DFT (r2SCAN) run on SrPbCdO2ICl (Cm) finished: mean distance from the Sr site to its 3 nearest neighbours = 2.434 Å